Calculated properties

Calculations on an O atom (bonded to 1 In, 1 Ga and 1 Zn; to 2 In and 1 Ga without the defect; 2.86 Å from the defect) at an O vacancy holding one H (charge -1; as H on metal; the missing O was bonded to 1 In, 1 Ga and 1 Zn; nearest metals Ga at 1.8 Å, Zn at 1.9 Å, In at 2.6 Å, Ga at 2.8 Å and Ga at 3.4 Å) in a-InGaZnO4 at a low density of 5.53 g/cm³ with HSE06 on r2SCAN geometries (remark: such values missed their lab check; a learned potential made the glass; metals trap two of the electrons, and in HSE06 such forms are almost never as stable as charge +1) yield a ¹⁷O quadrupole coupling C_Q (eQV_zz/h) of 3.84 MHz.